Calculated properties

1. reaction [Ru(HO₂)₂(H₂O)₄]⁺ + HO₂⁻ ⇌ [Ru(HO₂)₃(H₂O)₃] + H₂O in water, ligand, in any protonation state: peroxide: LC-ωPBE-D3(BJ)/SMD//B3LYP-D4 with no outer waters (remark: the same calculation in ωB97M-V/SMD missed its lab check; the method's mean absolute error on like measurements is 8.8 log units) log stability constant (log₁₀ K) at 25 °C 14.7